Computed values

ωB97X-D3(BJ) predicts that gaseous GaMeI⁺ (singlet, cation of: iodo(methyl)gallium) has a ZPE of 1.010 eV, a harmonic wavenumber of the lowest-frequency vibration of 107 cm-1 and a maximum harmonic vibrational wavenumber of 3179 cm-1.